chlorine-on-oxygen substitutional defect in InGaZnO4 (amorphous, low density, 5.53 g/cm³), EF at the CB minimum, chemical potentials set to half the Cl2 and O2 energies, oxygen site previously 1.86 Å from Ga, 1.96 Å from Zn and 2.11 Å from In; HSE06 hybrid DFT (remark: a learned potential made the glass; not checked against measurements; one site in one model); energy of formation for charge state +1: 1.30 eV; energy of formation for charge state -1: 1.79 eV
α-quartz SiO2 (space group P3221), Mg on Si's site next to interstitial H, charge -1, atom: O with 1 H at 0.99 Å, 1 Si at 1.64 Å and 1 Mg at 2.07 Å, 1.0 Å from the defect; PBEsol ΔSCF on r2SCAN geometries (remark: such values missed their lab check); ΔEB(O 1s) relative to the perfect crystal: 0.00 eV